Computed values

beta-Si3N4, arsenic incorporated on the silicon sublattice, charge -2, spin 1/2, about C1 symmetry, nucleus: N with 2 Si at 1.64 Å, 2.46 Å from the atom with the most spin / DFT-HSE06 (remark: this charge is never the stable one) / isotropic ¹⁴N hfcc 43.7 MHz / dipolar hyperfine coupling T of ¹⁴N (A∥ = A_iso + 2T) 5.91 MHz / C_Q(¹⁴N) -1.49 MHz / quadrupole asymmetry parameter 0.46 / Voronoi spin population of the atom 0.132 electrons / spin-up minus spin-down s occupation in the atom's PAW sphere 0.015 electrons